Calculated properties

Task: estimate the r2SCAN+SOC result for Ag substituting for Cu (site 1 of 2) in Hf2Cu3Ga in Fmmm (16.7% Ag).
Answer: density of states within about 0.4 eV of the Fermi level 0.640 states/eV per atom

Q: What does HSE12 give for the (11-20) surface of KBiTe2 in R-3m (9.0 Å film) (remark: doubtful: it includes the strain energy of another functional's geometry)?
A: The surface energy is 0.2 J/m².

Q: What does r2SCAN+rVV10 give for Os at the Fe position (site 1 of 4) in monoclinic Sc<sub>3</sub>Fe<sub>8</sub>Ga in Cm (1 in 24) (remark: doubtful: it includes the strain energy of another functional's geometry)?
A: The substitution energy is -0.2 eV.

Q: What does PET-OMat-S (machine-learned potential) give for cubic MgTi<sub>4</sub>O<sub>8</sub> (001) in F-43m (8.4 Å film)?
A: The surface energy is 0.6 J/m².